Relaxed structures from a DFT study of O on As's site at the As core of the 90° Shockley partial in AlAs (F-43m)

They can include metastable forms and reference structures, such as a clean host or a free molecule. Learned potentials proposed many of the starting structures, and made any amorphous part.

The defect in the dipole's cell (Al288As287O, charge -3), relaxed in r2SCAN:
576
Lattice="19.6482 -19.728 0.0167 22.0094 19.728 -0.0284 0 0 16.0645" pbc="T T T"
As 20.443 -16.853 0.025
Al 22.738 -16.022 0.024
As 15.693 -13.552 0.018
As 22.64 -13.558 0.015
Al 18.012 -12.73 0.018
As 10.99 -10.284 0.023
As 17.98 -10.265 0.014
Al 20.302 -9.444 0.011
As 20.336 -6.982 0.01
Al 22.659 -6.153 0.007
Al 29.543 -6.159 0.004
Al 8.608 -6.138 0.023
Al 15.712 -6.148 0.006
As 8.515 -3.678 0.026
As 15.847 -3.689 0.002
As 22.787 -3.693 0.004
As 36.249 -3.733 0.024
Al 3.814 -2.872 0.02
Al 18.21 -2.863 0.01
Al 25.12 -2.862 0.005
As 18.587 -0.419 0.006
Al 28.017 0.331 -0.004
Al 1.115 0.416 0.034
Al 7.935 0.402 0.047
Al 20.919 0.422 0.009
Al 35.921 0.398 0.002
As 21.202 2.878 0.003
As 35.523 2.851 0.005
Al 23.545 3.698 0.01
Al 37.823 3.711 -0.006
Al 16.688 3.776 0.003
As 30.671 6.065 0.02
As 16.75 6.22 0.004
As 23.643 6.163 0.004
Al 32.997 6.944 0.006
Al 19.049 7.019 0
Al 25.983 6.961 0.013
As 12.149 9.449 -0.011
As 26.004 9.433 0.003
As 19.06 9.471 0.001
Al 28.335 10.249 0.011
Al 14.448 10.259 0.007
Al 21.365 10.289 -0.002
As 14.417 12.702 0.03
As 21.318 12.747 -0.005
As 28.3 12.723 -0.002
Al 16.698 13.547 0.003
Al 23.627 13.563 -0.006
As 23.512 16.022 -0.012
Al 18.867 16.849 -0.01
Al 31.804 -2.637 0.078
O 32.018 -0.774 0.09
As 3.452 -0.421 0.086
Al 30.692 3.562 0.06
Al 13.972 0.626 0.259
Al 11.65 0.614 1.369
Al 32.211 0.038 1.817
As 12.253 -3.581 1.865
As 29.139 -0.513 1.95
As 34.735 -0.428 1.946
As 10.971 2.942 1.927
As 16.988 -16.84 2.035
Al 19.293 -16.017 2.035
As 19.181 -13.555 2.026
As 26.073 -13.516 1.996
Al 14.493 -12.757 2.029
Al 21.489 -12.733 2.022
As 14.483 -10.272 2.02
As 21.454 -10.273 2.016
As 28.342 -10.252 1.996
Al 30.65 -9.461 2.004
Al 9.829 -9.424 2.037
Al 16.815 -9.442 2.024
Al 23.761 -9.438 2.014
As 16.856 -6.971 2.027
As 23.79 -6.986 2.011
As 30.629 -7.026 2.011
As 9.839 -6.923 2.027
Al 19.195 -6.151 2.021
Al 26.102 -6.163 2.006
Al 32.896 -6.156 2.016
Al 12.186 -6.069 1.959
As 5.031 -3.683 2.037
As 19.333 -3.688 2.026
As 26.201 -3.719 2.003
As 32.832 -3.703 2.044
Al 21.683 -2.853 2.017
Al 28.506 -2.861 2.004
Al 35.096 -2.859 2.02
Al 14.697 -2.814 1.992
As 22.06 -0.407 2.007
Al 17.543 0.418 2.038
Al 24.451 0.397 1.987
Al 39.334 0.431 2.004
As 31.933 2.602 1.968
As 4.235 2.871 2.012
As 17.768 2.882 2.009
As 24.721 2.86 1.999
Al 27.113 3.62 2.013
Al 34.24 3.591 1.998
Al 20.077 3.711 2.013
Al 6.495 3.763 1.972
Al 13.236 3.81 1.973
As 27.16 6.109 2.008
As 34.182 6.091 2.004
As 13.295 6.247 2.003
As 20.178 6.174 2.008
Al 29.515 6.902 2.039
Al 8.72 7.036 1.96
Al 15.599 7.02 2.01
Al 22.495 6.995 2.01
As 29.523 9.407 2.016
As 15.6 9.466 2.015
As 22.521 9.46 2.007
Al 17.899 10.282 2.008
Al 24.843 10.277 2.009
As 17.854 12.732 2.009
As 24.808 12.745 2.006
Al 20.146 13.562 2.004
Al 27.132 13.577 2.009
As 20.031 16.017 1.998
Al 22.318 16.849 1.996
As 22.008 19.306 2.003
Al 7.355 -2.799 2.068
As 15.267 -0.418 2.067
Al 4.651 0.422 2.07
As 7.031 -0.346 2.189
As 11.791 -0.389 3.682
Al 11.196 -2.763 3.934
As 20.45 -16.852 4.043
Al 22.747 -16.023 4.041
As 15.692 -13.559 4.035
As 22.636 -13.564 4.03
Al 18.011 -12.735 4.033
Al 24.933 -12.731 4.02
As 10.992 -10.301 4.036
As 17.985 -10.271 4.027
As 24.89 -10.28 4.019
Al 27.193 -9.464 4.01
Al 13.311 -9.414 4.02
Al 20.306 -9.446 4.025
As 20.347 -6.986 4.022
As 27.188 -7.03 4.017
As 13.332 -6.919 3.999
Al 29.489 -6.237 4.025
Al 15.691 -6.123 4.032
Al 22.668 -6.148 4.019
Al 8.681 -6.024 4.039
As 29.488 -3.833 4.021
As 15.795 -3.654 4.041
As 22.806 -3.693 4.017
As 36.247 -3.72 4.018
As 8.711 -3.503 4.046
Al 3.79 -2.882 4.036
Al 25.139 -2.855 4.017
Al 18.181 -2.846 4.027
As 3.451 -0.426 4.032
As 25.57 -0.427 3.993
As 38.208 -0.407 3.996
Al 28.023 0.275 3.999
Al 1.127 0.419 4.025
Al 14.088 0.398 4.041
Al 20.925 0.42 4.027
Al 35.844 0.409 3.954
As 28.28 2.765 4.013
As 14.325 2.873 3.966
As 21.218 2.878 4.013
As 35.482 2.864 4.019
As 7.569 3.016 4.005
Al 30.716 3.412 4.021
Al 16.623 3.704 4.007
Al 23.563 3.693 4.005
Al 37.797 3.702 4.012
Al 9.869 3.797 3.956
As 30.693 5.972 4.018
As 9.861 6.243 3.961
As 16.718 6.166 4.013
As 23.657 6.165 4.009
Al 32.994 6.921 4.012
Al 12.156 7.046 4.002
Al 19.025 6.988 4.014
Al 25.999 6.97 4.007
As 19.045 9.446 4.013
As 12.145 9.482 4.004
As 26.028 9.452 4.01
Al 14.443 10.294 4.009
Al 21.352 10.273 4.014
Al 28.364 10.285 4.015
As 14.401 12.74 4.007
As 21.307 12.733 4.012
As 28.361 12.782 4.01
Al 16.691 13.56 4.009
Al 23.616 13.553 4.011
As 23.494 16.013 4.007
Al 18.862 16.865 4
Al 31.723 -2.909 4.094
As 31.473 -0.523 4.084
As 18.574 -0.402 4.082
Al 8.047 0.615 4.283
Al 10.369 0.607 5.391
As 10.984 2.942 5.941
As 19.173 -13.562 6.045
As 26.066 -13.522 6.043
Al 14.501 -12.743 6.039
Al 21.483 -12.74 6.039
As 14.487 -10.264 6.025
As 21.447 -10.279 6.035
As 28.338 -10.267 6.016
Al 30.644 -9.47 6.032
Al 9.828 -9.432 6.04
Al 16.819 -9.445 6.033
Al 23.754 -9.443 6.025
As 16.861 -6.98 6.026
As 23.78 -6.991 6.03
As 30.63 -7.042 6.033
As 9.837 -6.93 6.042
Al 19.197 -6.157 6.027
Al 26.092 -6.171 6.026
Al 12.182 -6.071 6.027
As 5.007 -3.716 6.035
As 19.332 -3.699 6.022
As 26.192 -3.729 6.035
As 12.243 -3.579 6.028
Al 21.677 -2.862 6.016
Al 28.496 -2.868 6.031
Al 35.103 -2.892 6.027
Al 7.318 -2.818 6.038
As 22.049 -0.418 6.015
As 34.854 -0.443 5.991
Al 24.398 0.408 5.973
Al 39.33 0.423 6.008
As 4.222 2.872 6.039
As 17.744 2.878 6.02
As 24.709 2.866 6.01
Al 27.092 3.646 5.994
Al 34.261 3.64 6.044
Al 13.27 3.743 5.981
Al 20.068 3.698 6.014
Al 6.492 3.757 6.039
As 27.153 6.126 6.012
As 34.193 6.124 6.027
As 13.29 6.196 5.995
As 20.172 6.164 6.019
Al 29.514 6.892 6.008
Al 8.718 7.02 5.981
Al 15.586 7.012 6.014
Al 22.494 6.983 6.015
As 22.516 9.448 6.019
As 29.524 9.399 6.015
As 15.589 9.464 6.016
Al 17.893 10.273 6.016
Al 24.84 10.262 6.017
As 17.848 12.723 6.01
As 24.798 12.727 6.016
Al 20.14 13.563 6.016
Al 27.121 13.551 6.014
As 20.026 16.02 6.011
Al 22.316 16.853 6.016
As 22.032 19.315 6.017
As 16.969 -16.847 6.055
Al 19.281 -16.026 6.052
Al 32.919 -6.221 6.058
As 32.869 -3.796 6.075
Al 14.656 -2.792 6.067
As 29.035 -0.513 6.069
As 6.752 -0.416 6.113
Al 4.477 0.408 6.08
Al 17.375 0.428 6.073
As 31.945 2.742 6.104
As 14.986 -0.343 6.188
Al 32.461 0.288 6.156
As 10.225 -0.407 7.689
Al 10.833 -2.791 7.943
Al 27.778 0.352 7.918
As 22.634 -13.564 8.049
Al 24.921 -12.7 8.037
As 17.973 -10.273 8.046
As 24.891 -10.254 8.036
Al 20.295 -9.451 8.043
Al 27.201 -9.452 8.024
Al 13.315 -9.444 8.037
As 13.359 -6.965 8.014
As 20.328 -6.989 8.042
As 27.212 -7.009 8.032
Al 15.708 -6.151 8.036
Al 22.648 -6.158 8.036
Al 29.521 -6.219 8.044
As 29.563 -3.784 8.04
As 36.248 -3.768 8.025
As 15.842 -3.692 8.031
As 22.765 -3.701 8.037
Al 18.204 -2.865 8.033
Al 25.09 -2.865 8.019
As 18.579 -0.421 8.023
As 25.412 -0.419 8.025
As 38.256 -0.428 8.031
Al 20.908 0.423 8.006
Al 35.922 0.377 7.992
As 28.212 2.812 8.024
As 7.634 2.876 8.018
As 21.205 2.877 8.024
As 14.406 3.026 8.016
Al 23.55 3.694 8.015
Al 37.787 3.697 8.041
Al 9.887 3.772 7.956
Al 16.688 3.78 8.028
As 30.656 6.052 8.044
As 9.856 6.215 7.983
As 16.746 6.227 8.028
As 23.647 6.16 8.025
Al 32.984 6.932 8.032
Al 12.161 6.999 8.006
Al 19.049 7.018 8.028
Al 25.988 6.959 8.022
As 12.149 9.435 8.009
As 26.005 9.43 8.027
As 19.054 9.472 8.028
Al 28.342 10.231 8.029
Al 14.446 10.255 8.036
Al 21.362 10.285 8.027
As 21.311 12.744 8.026
As 28.304 12.709 8.025
Al 16.696 13.52 8.023
Al 23.623 13.559 8.025
As 23.508 16.019 8.024
Al 18.859 16.84 8.024
As 20.439 -16.858 8.063
Al 22.734 -16.027 8.059
As 15.679 -13.563 8.054
Al 18.001 -12.739 8.052
As 10.985 -10.293 8.056
Al 8.608 -6.142 8.053
As 8.515 -3.681 8.057
Al 3.811 -2.875 8.055
As 3.448 -0.425 8.127
Al 1.11 0.411 8.085
Al 7.933 0.399 8.079
As 35.476 2.828 8.055
Al 30.623 3.545 8.063
As 14.407 12.695 8.056
Al 31.858 -3.002 8.153
Al 13.976 0.625 8.285
As 32.332 -0.606 8.526
Al 11.653 0.611 9.398
As 12.253 -3.583 9.897
As 34.669 -0.571 9.867
As 26.068 -13.527 10.027
As 21.445 -10.28 10.049
As 28.333 -10.277 10.027
Al 30.649 -9.516 10.035
Al 23.752 -9.447 10.046
As 30.634 -7.094 10.035
As 23.775 -6.993 10.043
Al 26.088 -6.18 10.035
Al 12.185 -6.072 9.991
As 26.17 -3.726 10.03
Al 35.114 -2.977 10.042
Al 21.648 -2.861 10.042
Al 28.485 -2.935 10.03
Al 14.696 -2.815 10.022
As 28.753 -0.477 9.982
As 21.956 -0.409 10.049
Al 24.295 0.431 10.013
As 4.235 2.865 10.044
As 10.973 2.938 9.958
As 17.769 2.882 10.036
As 24.684 2.877 10.038
Al 20.079 3.709 10.039
Al 27.066 3.664 10.032
Al 6.495 3.754 10.003
Al 13.238 3.807 10.005
As 27.142 6.137 10.044
As 34.143 6.059 10.04
As 13.295 6.243 10.034
As 20.178 6.173 10.037
Al 8.716 7.015 9.991
Al 15.599 7.018 10.041
Al 22.497 6.992 10.035
As 29.521 9.404 10.049
As 22.52 9.457 10.036
Al 17.897 10.275 10.041
Al 24.844 10.272 10.036
As 17.848 12.725 10.042
As 24.808 12.74 10.035
Al 20.141 13.555 10.038
Al 27.134 13.57 10.035
As 20.023 16.011 10.034
Al 22.312 16.845 10.032
As 16.976 -16.851 10.07
Al 19.284 -16.023 10.069
As 19.171 -13.563 10.059
Al 14.466 -12.78 10.061
Al 21.481 -12.74 10.055
As 14.468 -10.291 10.053
Al 16.802 -9.456 10.056
Al 9.827 -9.428 10.068
As 16.843 -6.983 10.059
As 9.838 -6.926 10.059
Al 32.917 -6.276 10.113
Al 19.181 -6.161 10.051
As 5.032 -3.689 10.067
As 19.307 -3.698 10.057
Al 7.356 -2.802 10.1
As 15.269 -0.418 10.097
Al 4.652 0.417 10.105
Al 17.546 0.417 10.064
Al 39.299 0.418 10.059
As 31.756 2.74 10.141
Al 34.186 3.548 10.054
Al 29.503 6.901 10.067
As 15.596 9.464 10.051
As 21.984 19.301 10.051
As 32.865 -3.853 10.195
As 7.033 -0.35 10.223
Al 31.031 0.36 10.35
As 11.797 -0.389 11.713
Al 27.184 -9.492 12.039
As 27.17 -7.06 12.043
As 13.328 -6.923 12.032
Al 29.486 -6.339 12.039
Al 22.649 -6.161 12.049
As 29.46 -3.934 12.021
As 22.763 -3.704 12.046
Al 25.085 -2.878 12.033
Al 11.199 -2.763 11.966
As 25.364 -0.424 12.03
As 38.097 -0.42 12.023
Al 27.678 0.392 11.955
Al 35.68 0.38 11.98
As 14.327 2.873 11.999
As 7.57 3.012 12.038
Al 16.626 3.7 12.038
Al 23.544 3.707 12.049
Al 37.78 3.68 12.039
Al 9.87 3.79 11.989
As 9.861 6.235 11.995
As 16.72 6.162 12.045
As 23.65 6.174 12.048
Al 12.158 7.03 12.04
Al 19.026 6.986 12.046
As 19.045 9.445 12.048
As 12.147 9.463 12.045
As 26.024 9.46 12.047
Al 21.353 10.27 12.046
Al 28.361 10.29 12.048
As 21.307 12.73 12.044
As 28.361 12.785 12.041
Al 23.617 13.549 12.042
As 23.495 16.009 12.038
Al 18.856 16.859 12.036
As 20.453 -16.856 12.07
Al 22.749 -16.027 12.07
As 15.672 -13.58 12.065
As 22.632 -13.57 12.061
Al 17.996 -12.75 12.065
Al 24.929 -12.742 12.051
As 10.986 -10.303 12.072
As 17.972 -10.284 12.059
As 24.88 -10.293 12.051
Al 20.294 -9.458 12.057
Al 13.306 -9.42 12.054
As 20.331 -6.996 12.054
Al 15.686 -6.127 12.065
Al 8.682 -6.024 12.07
As 15.788 -3.657 12.075
As 36.251 -3.745 12.074
As 8.713 -3.503 12.078
Al 3.791 -2.885 12.066
Al 18.171 -2.849 12.064
As 3.45 -0.429 12.065
As 18.55 -0.404 12.127
Al 1.125 0.414 12.057
Al 14.094 0.397 12.074
Al 20.889 0.427 12.088
As 28.203 2.817 12.067
As 35.445 2.836 12.052
As 21.206 2.881 12.053
As 30.656 6.036 12.108
Al 32.984 6.921 12.057
Al 25.989 6.982 12.053
Al 14.45 10.256 12.07
As 14.417 12.695 12.107
Al 16.698 13.534 12.058
Al 31.679 -3.053 12.199
Al 30.636 3.521 12.18
Al 8.053 0.612 12.314
As 31.148 -0.652 12.697
Al 10.373 0.606 13.423
As 28.879 -0.626 13.813
As 28.34 -10.266 14.05
As 26.131 -3.76 14.046
Al 28.444 -3.038 14.019
Al 39.297 0.418 14.019
As 10.985 2.942 13.976
Al 13.27 3.74 14.017
As 13.291 6.194 14.036
Al 8.719 7.019 14.015
As 24.799 12.729 14.049
Al 27.122 13.554 14.045
As 20.029 16.022 14.043
Al 22.319 16.855 14.045
As 22.011 19.314 14.036
As 16.977 -16.851 14.07
Al 19.288 -16.028 14.074
As 19.171 -13.565 14.073
As 26.068 -13.522 14.075
Al 14.493 -12.756 14.073
Al 21.482 -12.743 14.07
As 14.481 -10.275 14.058
As 21.442 -10.283 14.067
Al 16.814 -9.451 14.066
Al 23.749 -9.453 14.057
Al 30.649 -9.478 14.07
Al 9.828 -9.424 14.077
As 16.858 -6.984 14.059
As 23.765 -7.003 14.059
As 30.632 -7.046 14.073
As 9.837 -6.925 14.075
Al 19.193 -6.16 14.063
Al 26.078 -6.205 14.054
Al 32.911 -6.207 14.128
Al 12.183 -6.069 14.06
As 5.01 -3.715 14.065
As 19.327 -3.701 14.059
As 12.243 -3.578 14.062
Al 21.67 -2.863 14.062
Al 35.107 -2.913 14.08
Al 7.32 -2.817 14.07
Al 14.656 -2.792 14.104
As 34.767 -0.466 14.084
As 6.757 -0.415 14.144
As 22.028 -0.416 14.075
Al 4.483 0.409 14.108
Al 17.37 0.428 14.123
Al 24.36 0.429 14.073
As 4.224 2.873 14.069
As 17.742 2.877 14.057
As 24.686 2.88 14.062
Al 34.248 3.612 14.096
Al 20.064 3.7 14.058
Al 27.059 3.664 14.076
Al 6.494 3.757 14.071
As 27.141 6.14 14.065
As 34.18 6.102 14.061
As 20.171 6.165 14.056
Al 29.492 6.938 14.087
Al 15.592 6.996 14.055
Al 22.49 6.986 14.057
As 15.601 9.443 14.068
As 29.515 9.43 14.063
As 22.516 9.451 14.054
Al 17.898 10.271 14.057
Al 24.839 10.264 14.056
As 17.856 12.724 14.062
Al 20.146 13.563 14.05
As 32.855 -3.754 14.196
As 14.983 -0.343 14.228
As 31.943 2.642 14.203
Al 32.428 0.143 14.606
As 10.225 -0.406 15.722
As 13.362 -6.96 16.046
Al 10.833 -2.79 15.977
As 25.582 -0.426 16.005
As 28.277 2.805 16.044
Al 9.887 3.777 15.989
As 9.857 6.222 16.018
Al 12.16 7.009 16.044
Al 24.928 -12.69 16.069
As 24.903 -10.242 16.067
Al 13.321 -9.438 16.07
Al 27.214 -9.429 16.056
As 27.233 -6.979 16.061
As 29.59 -3.705 16.052
As 38.252 -0.421 16.052
As 7.634 2.88 16.052
As 14.405 3.025 16.052
